Simulation summary

* CoAgAl2 (P4/mmm), Pb on the Al site (PbAl), 1/16 substitution: DFT (r2SCAN) length of lattice vector a 2.893 Å, c lattice constant 6.799 Å, average distance from the dopant site to its 4 nearest neighbors 2.656 Å, volume change per atom 3.181 %
* LiAgI2O6 (P3): DFT (PBE) average electron effective mass 1.19 m₀
* WSiC2 (P3m1), (11-20) slab, 6.2 Å thick film: DFT (PBE) (remark: doubtful: it includes the strain energy of another functional's geometry) surface formation energy 2.0 J m-2
* GeSnO4 (Cmmm), (0 1 0) slab, 9.8 Å thick film: rigid-ion Morse (force field) surface formation energy 1.9 J m-2